DFT results

At the DFT-PBE level, the (11-20) surface plane of GaAl2Sb3 [P3m1, No. 156] (t_film = 10.9 Å) shows a CBM depth below vacuum of 4.23 eV.
According to r2SCAN+D4, a freestanding sheet of LiO4I [I4_1/a, No. 88] (layer number N = 1) has a CBM depth below vacuum of 5.83 eV.
At the revPBE+D3 level, a freestanding sheet of BiSbSTe2 [R3m, No. 160] (2 layers thick) (remark: doubtful) shows a CBM depth below vacuum of 5.69 eV.
According to DFT-PBEsol, a freestanding sheet of Mo3SeS5 (remark: doubtful) has a CBM depth below vacuum of 3.91 eV.
According to vdW-DF-cx, the (10-10) surface plane of zincite (ZnO) (t_film = 11.4 Å) has a CBM depth below vacuum of 5.06 eV. Experimentally, it has an electron affinity of 4.6 eV (single crystal, (10-10) face, sputtered and annealed, extrapolated to time zero after annealing, ARUPS).
According to DFT-PBE, the (110) surface plane of 3C-SiC (d_slab = 9.2 Å, hydrogen termination) has a CBM depth below vacuum of 3.08 eV.
At the MS2 level, the (100) surface plane of TeSe [C2, No. 5] (t_film = 16.7 Å) shows a CBM depth below vacuum of 4.93 eV.
According to PBEsol+D3, the (010) surface plane of ordered Sn0.5Si0.5O2 [P2_1/c, No. 14] (t_film = 9.1 Å) has a CBM depth below vacuum of 5.82 eV.
At the rev-vdW-DF2 level, a sheet of TlI [Cmcm] (4 layers) shows a CBM depth below vacuum of 3.15 eV. As measured, TlI (Cmcm) has an electron affinity of 3 eV.
According to HSE06@PBE, the (100) surface plane of alpha-PbO2-type GeO2 [Pbcn, No. 60] (t_film = 6.5 Å) has a CBM depth below vacuum of 6.03 eV.
At the DFT-PBE level, the (11-20) surface of wurtzite InSb [P63mc] (9.4 Å film) shows a CBM depth below vacuum of 3.84 eV. As measured, InSb (F-43m) has an electron affinity of 4.6 eV.
According to DFT-PBE, the (11-20) surface plane of ordered In0.5Ga0.25Al0.25N [P3m1, No. 156] (t_film = 8.4 Å) has a CBM depth below vacuum of 4.52 eV.
According to optB88-vdW, the (001) surface plane of scheelite ZrGeO4 (t_film = 10.5 Å) has a CBM depth below vacuum of 3.84 eV.
At the PBE0@PBE level, the (100) surface plane of ordered In0.5Ga0.5S0.5Te0.5 [Pmn2_1, No. 31] (t_film = 4.1 Å) shows a CBM depth below vacuum of 4.33 eV.
According to DFT-PBEsol, the (010) surface plane of monoclinic KO3Cl (t_film = 8.4 Å) has a CBM depth below vacuum of 1.60 eV.
According to HSE06@PBE, the (0001) surface of SiSn [R-3m] (6.9 Å film, hydrogen-capped) has a CBM depth below vacuum of 3.61 eV.
At the DFT (LDA) level, a freestanding sheet of romarchite (SnO) (2 layers thick) shows a CBM depth below vacuum of 3.71 eV. Measurements on SnO (P4/nmm) find an electron affinity of 3.8 eV (printed film about 4 nm thick, UPS).
At the DFT-PBEsol level, a (110) film of Na2Se (about 10 Å thick) shows a CBM depth below vacuum of 2.62 eV.
At the rev-vdW-DF2 level, a freestanding sheet of α-PbO (2 layers thick) shows a CBM depth below vacuum of 2.48 eV.
According to LAK, the (001) surface plane of rock salt CdS [Fm-3m, No. 225] (t_film = 10.8 Å) has a CBM depth below vacuum of 4.33 eV. Experiment gives CdS (P63mc) an electron affinity of 4.6 eV.
According to DFT-PBE, the (11-20) surface plane of InScNP [R3m, No. 160] (t_film = 7.5 Å) has a CBM depth below vacuum of 3.62 eV.
According to DFT (r2SCAN), a neutral Bi-on-Sb antisite defect in a sheet of SnBiSbS4 (supercell of 28 atoms) (remark: doubtful) has a CBM depth below vacuum of 5.08 eV.
At the DFT (LDA) level, a freestanding sheet of SnPt2Se6 [C2/m, No. 12] (2 layers thick) shows a CBM depth below vacuum of 4.96 eV.
According to PBE+D3(BJ), the (11-20) surface plane of GaAlO3 [R3c, No. 161] (t_film = 7.3 Å) has a CBM depth below vacuum of 4.88 eV.
According to DFT-PBEsol, the (11-20) surface of GeSi2C2Sn [P3m1] (3.5 Å film) has a CBM depth below vacuum of 4.12 eV.
At the DFT (LDA) level, a freestanding sheet of ordered Sn0.5Ge0.5Se2 [P2/m, No. 10] (layer number N = 1) shows a CBM depth below vacuum of 5.57 eV.
According to DFT-PBEsol, the (100) surface plane of InGa2N3 [Cmc2_1, No. 36] (t_film = 9.9 Å) has a CBM depth below vacuum of 4.88 eV.
According to r2SCAN+D3(BJ), the (110) surface plane of SnSSe [Imma, No. 74] (t_film = 10.6 Å) has a CBM depth below vacuum of 5.20 eV.
According to hybrid DFT (HSE06), the (010) surface plane of InTe [C2/m, No. 12] (t_film = 4.4 Å) has a CBM depth below vacuum of 4.14 eV.
According to DFT-PBEsol, the (11-20) surface of CuPt-ordered Ga2AsSb [R3m] (4.2 Å film) has a CBM depth below vacuum of 3.84 eV.
At the revPBE level, a freestanding sheet of InSe shows a CBM depth below vacuum of 3.99 eV.
At the DFT-PBEsol level, the (010) surface of GeSi2N4 [P21/m] (5.9 Å film) shows a CBM depth below vacuum of 4.55 eV.